First-principles data

- PbP (space group C2/m): LAK density of states within about 0.4 eV of the Fermi energy 0.370 states/eV per atom
- WPt3S8 (space group P-3m1): r2SCAN+rVV10 density of states within about 0.4 eV of the Fermi energy 0.131 states/eV per atom
- Mn$_{5}$Fe$_{3}$N$_{2}$ (space group I4/mmm): DFT (PBEsol) (remark: doubtful) density of states within about 0.4 eV of the Fermi energy 1.127 states/eV per atom, spin polarization near the Fermi level 9.64 %, polycrystalline shear modulus in the Voigt-Reuss-Hill approximation 150.1 GPa, E$_{Hill}$ 373.8 GPa, largest normal-mode wavenumber at the simulation cell's Brillouin-zone center 782.8 cm⁻¹, largest local spin magnetic moment μ$_{spin}$ 2.593 μB
- Ti$_{3}$GaB (space group Cmcm): DFT (r2SCAN) density of states within about 0.4 eV of the Fermi energy 0.710 states/eV per atom, largest normal-mode wavenumber at the simulation cell's Brillouin-zone center 619.8 cm⁻¹